Computed values

At the evGW0@r2SCAN level, Rb2NaInCl6 (Fm-3m, cubic) shows a computed bandgap of 6.52 eV.